DFT results

We ran HISS on interstitial oxygen in amorphous indium gallium zinc oxide (In:Ga:Zn = 1:3:2) (at a site where it rests at charge 0 as a peroxide ion, with O bonded to Ga at 1.94 Å, Ga at 2.12 Å, and O bonded to Zn at 2.02 Å, Ga at 2.16 Å, Zn at 2.19 Å) (remark: a learned potential made the glass; not checked against measurements, and a related check on crystals missed; one site in one model) and found that its transition level below conduction band (0/-2) is 2.11 eV and its transition level above valence band (0/-2) is 1.59 eV.

We ran HISS on V_O in a-In-Hf-Zn-O (In:Hf:Zn = 3:1:2) (mean over sites) (remark: a learned potential made the glass; not checked against measurements; some of its traps are shallow in r2SCAN, and may ionise in a larger cell; leaves out sites that trap nothing; at some sites another trap is over 1 eV lower) and found that its transition level below conduction band (+2/0) is -0.02 eV, its transition level below conduction band (+2/0, after any downhill hop at each charge) is -0.13 eV and its transition level below conduction band (+2/0, with both charges kept at one site) is 0.40 eV.

We ran DD-PBE0 on interstitial O in amorphous Ga2O3 (at a site where it rests at charge 0 as a peroxide ion, with O bonded to Ga at 1.95 Å, Ga at 1.97 Å, and O bonded to Ga at 1.91 Å, Ga at 2.03 Å) (remark: a learned potential made the glass; not checked against measurements, and a related check on crystals missed; a single hole may be bound too weakly; one site in one model; includes a lasting rearrangement of the glass) and found that its transition level below conduction band (-1/-2) is 2.59 eV and its transition level above valence band (-1/-2) is 2.29 eV.

When the Ti$_\text{i}$ defect in α-quartz germanium(IV) oxide (P3$_1$21) is calculated with DD-RSH-CAM (remark: a lower state may be missing; less sure for a partly filled d or f shell; the host's gap may be too wide; this method missed its lab check), the transition level below conduction band (+1/0) is 1.25 eV.

We ran HISS on hydrogen interstitial (H_i) in amorphous Sn-Zn oxide with Sn:Zn = 1:1 (155-atom sample no. 2) (remark: a learned potential made the glass; not checked against measurements) and found that its transition level below conduction band (+1/-1, between each charge's most stable site) is -0.25 eV.

We ran r²SCAN on self-trapped holes (a peroxide at charge +2) in amorphous InGaZnO4 of low density (5.53 g/cm³) (on atoms within a few Å of an O site at the top of the valence band, originally bonded to Ga at 1.95 Å, Zn at 1.97 Å, Zn at 2.04 Å, Zn at 2.08 Å) (remark: a learned potential made the glass; not checked against measurements, and a related check on crystals missed; a single hole may be bound too weakly; one site in one model; includes a lasting rearrangement of the glass; a lower form of another sort isn't counted; the holes would rather be in the valence band) and found that its transition level below conduction band (+1/0) is 1.65 eV and its transition level above valence band (+1/0) is -0.38 eV.

We ran DD-PBE0 on the V_O+H complex in a-InAlO with In:Al = 2:1 (mean over sites) (remark: a learned potential made the glass; not checked against measurements; some of its traps are shallow in r2SCAN, and may ionise in a larger cell; at some sites another trap is over 1 eV lower) and found that its transition level below conduction band (+1/-1) is -0.24 eV and its transition level below conduction band (+1/-1, after any downhill hop at each charge) is -0.35 eV.

We ran HSE on the O$_\text{Se}$ defect in cristobalite-like germanium(IV) selenide (I-42d) (remark: a charge may not be stable; the carriers may be the host's own; the host's gap may be too narrow) and found that its transition level below conduction band (0/-2) is 0.18 eV.

We ran HSE on N_O in amorphous Ga-Zn oxide (Ga:Zn = 1:5) (at an O site originally bonded to Zn at 1.85 Å, Zn at 1.94 Å, Zn at 2.02 Å, Zn at 2.44 Å) (remark: a learned potential made the glass; not checked against measurements, and a related check on crystals missed; the RPA puts such levels lower in energy; one site in one model; includes a lasting rearrangement of the glass) and found that its transition level below conduction band (+1/-1) is 0.80 eV.

When N_O in amorphous In-Ga-Zn-O (In:Ga:Zn = 2:3:1) (at an O site originally bonded to Ga at 1.81 Å, Ga at 1.87 Å, In at 2.25 Å) is calculated with DD-PBE0 (remark: a learned potential made the glass; not checked against measurements, and a related check on crystals missed; a single hole may be bound too weakly; one site in one model), the transition level below conduction band (+1/0) is 1.13 eV and the transition level above valence band (+1/0) is 2.48 eV.

When Cl on Se's site in alpha-GeSe (Pnma) is calculated with HSE (remark: a charge may not be stable; this method missed its lab check), the transition level below conduction band (+1/-1) is 0.09 eV.

When an interstitial O$_2$ molecule in amorphous In-Ga-Zn oxide (In:Ga:Zn = 5:1:6) (at a site beside a void where it rests at charge 0 as a triplet O2 molecule, with O bonded to no metal, and O bonded to Zn at 2.32 Å) is calculated with r²SCAN (remark: a learned potential made the glass; not checked against measurements, and a related check on crystals missed; one site in one model; includes a lasting rearrangement of the glass), the transition level below conduction band (-1/-2) is 0.34 eV.

We ran r²SCAN on N on O's site in amorphous In-Zn oxide (In:Zn = 2:1) (at an O site originally bonded to Zn at 1.94 Å, Zn at 2.03 Å, In at 2.19 Å, In at 2.20 Å) (remark: a learned potential made the glass; not checked against measurements, and a related check on crystals missed; a single hole may be bound too weakly; one site in one model) and found that its transition level below conduction band (+1/0) is 0.21 eV and its transition level above valence band (+1/0) is 0.63 eV.

We ran r²SCAN on interstitial H in amorphous In2O3 (in cells of 150 atoms) (150-atom sample no. 1) (remark: a learned potential made the glass; not checked against measurements; the RPA puts such levels lower in energy) and found that its transition level below conduction band (+1/-1, between each charge's most stable site, counting only the hydride at -1) is -1.60 eV.

When H interstitial defect in a-In-Ga-Sn-Zn-O (In:Ga:Sn:Zn = 2:1:1:2 at.) (145-atom sample no. 2) is calculated with HSE06 (relaxed in HSE06) (remark: a learned potential made the glass; not checked against measurements; the RPA puts such levels lower in energy), the transition level below conduction band (+1/-1, between each charge's most stable site, counting only the hydride at -1) is -1.20 eV and the transition level below conduction band (+1/-1, between each charge's most stable site) is -0.71 eV.

We ran HISS on interstitial oxygen in amorphous indium gallium zinc oxide (In:Ga:Zn = 2:1:1) (at a site where it rests at charge 0 as a peroxide ion, with O bonded to Ga at 2.01 Å, In at 2.18 Å, and O bonded to In at 2.20 Å, In at 2.21 Å, In at 2.60 Å) (remark: a learned potential made the glass; not checked against measurements, and a related check on crystals missed; a single hole may be bound too weakly; one site in one model; includes a lasting rearrangement of the glass) and found that its transition level below conduction band (-1/-2) is 1.72 eV and its transition level above valence band (-1/-2) is 1.65 eV.

When V_O in a-In-Ga-O (In:Ga = 1:1) (mean over sites) is calculated with DD-PBE0 (remark: a learned potential made the glass; not checked against measurements; some of its traps are shallow in r2SCAN, and may ionise in a larger cell), the transition level below conduction band (+2/0) is 0.08 eV.